DFT results

[GGA-PBEsol] Al₂Ga₄P₃As₃ (Pm, #6), uniaxially strained by +1.2% along [100]: volume = 21.6 Å³/atom